We ran r²SCAN on Ag1 Rh8 W3 [P-1] (middle impurity pair) and found that its shortest distance between the two Ag atoms is 3.755 Å.